Calculated properties

Within r²SCAN+rVV10, the etch step (*O)3SiF + CH2F2(g) → (*O)2SiF2 + *OCH2F (CH2F2 breaking the Si-O back bond) on α-cristobalite SiO2(101) with 4.9 single silanols per nm² (1.63 nm² cell) is found to have a Si-F separation at the saddle point (bond formed in the reaction) of 1.68 Å, an O-C separation at the saddle point (bond formed in the reaction) of 2.32 Å, a fluorine-carbon distance in the transition-state geometry, for the bond that breaks of 2.37 Å, a silicon-oxygen distance in the transition-state geometry, for the bond that breaks of 1.74 Å and a lower bound on the imaginary-mode wavenumber of the transition state of 177 cm^-1.